{"compound": "Zn2Mg2KAsO3", "space_group": "Amm2", "method": "DFT-LDA", "remark": "doubtful: it includes the strain energy of another functional's geometry", "mixing energy relative to KZn4AsO3 and KMg4AsO3 in the P-6m2 structure [meV per atom]": -39.66}
{"compound": "KMg3ZnAsO3", "space_group": "Amm2", "method": "DFT (PBE)", "remark": "doubtful: the cell and its end members may not have kept one structure", "mixing energy relative to KZn4AsO3 and KMg4AsO3 in the P-6m2 structure [meV per atom]": -23.44}